- PbGeP<sub>2</sub> (I-42d): MS0 formation energy from the elements 0.16 eV atom⁻¹
- ZrV2S2Se4 (C2): r2SCAN+rVV10 cell volume per atom 21.2 A^3/atom
- Mg<sub>3</sub>HgTe<sub>4</sub> (P-43m), 4 GPa: DFT-HSE06 cell volume per atom 31.2 A^3/atom
- Ta4Mo (I4/m): DFT-PBEsol compression modulus 218 GPa
- NiCu<sub>3</sub>Ag<sub>2</sub> (P-3m1), [0001] axis strained uniaxially by -1%: DFT-HSE06 calculated band gap 0.00 eV
- Cd4Mg2STe5 (P3m1): DFT-r2SCAN (remark: without LO-TO splitting) highest Γ-point phonon frequency 298 1/cm
- Rb<sub>3</sub>WO<sub>3</sub>F<sub>3</sub> (R3), keeping the K<sub>3</sub>WO<sub>3</sub>F<sub>3</sub> lattice: DFT-HSE06 calculated min. direct gap 6.380 eV
- HgZn<sub>3</sub>STe<sub>3</sub> (P3m1), +1.6% (10-10) biaxial strain: PBEsol+U cell volume per atom 27.2 A^3/atom
- MgCdS<sub>2</sub> (C2/m): DFT (LDA) calculated band gap 1.18 eV
- BaAsBS<sub>4</sub> (C2/m): DFT-PBEsol compression modulus 25 GPa
- Hf<sub>2</sub>TiTe<sub>6</sub> (P-3m1), -2% (0001) biaxial strain: r2SCAN+D3(BJ) near-Fermi-level density of states (DOS, window half-width ≈ 0.2 eV) 0.312 states/eV per atom, strain energy 7.883 meV/atom, mean in-plane normal stress in the tension-positive convention -2.024 GPa
- ZrPt5As (P4/mmm): DFT-PBEsol compression modulus 213 GPa
- Y2Sc4In2PN (I4/mmm): DFT-r2SCAN calculated band gap 0.00 eV
- MoCuAl (Fmmm), on the lattice of RuCuAl: DFT-r2SCAN mean nearest-neighbour (NN) spacing 2.422 Å, mean distance d<sub>avg</sub> of the 13 nearest atoms from the Mo site 2.766 Å
- TiPtSi (F-43m): PET-OMAD-S (machine-learned potential) Hill-averaged shear modulus G<sub>H</sub> 68.29 GPa, Young's modulus (Voigt–Reuss–Hill average) 181.8 GPa, elastic stiffness c11 243.0 GPa, elastic stiffness c12 147.4 GPa, elastic stiffness c44 86.74 GPa, max. Γ phonon freq. (computed cell) 373.7 1/cm
- ZnIn<sub>2</sub>S<sub>2</sub>Se<sub>2</sub> (P1): DFT-HSE06 calculated min. direct gap 2.186 eV
- InAl<sub>3</sub>Sb<sub>2</sub>As<sub>2</sub> (Cm): DFT-HSE06 cell volume per atom 27.3 A^3/atom
- VInO2 (R-3m): MS-B86bl calculated band gap 0.00 eV
- Ta<sub>3</sub>B<sub>4</sub> (Immm): DFT-r2SCAN formation energy from the elements -0.82 eV atom⁻¹
- Zn<sub>2</sub>SnS<sub>4</sub> (I-4), keeping the Zn<sub>2</sub>SnSe<sub>4</sub> lattice: N12 mean electronic dielectric constant ε<sub>∞</sub> 5.541, n<sub>∞</sub> (orientational average) 2.354
- CaMg3Rh4N4 (I-42m): DFT-PBEsol compression modulus 138 GPa
- Rh2AuGe (P4/mmm): PET-OMat-S (machine-learned potential) (remark: without LO-TO splitting) highest Γ-point phonon frequency 226 1/cm
- H<sub>2</sub>HgF<sub>4</sub> (C2/m), 3 GPa: G0W0+BSE binding energy of the first direct exciton 1.642 eV, index of refraction at 589 nm (excitons included) 1.536
- Sr<sub>6</sub>Ag<sub>3</sub>AlSn<sub>2</sub> (C2), [001] axis strained uniaxially by +1%: DFT-PBEsol cell volume per atom 32.0 A^3/atom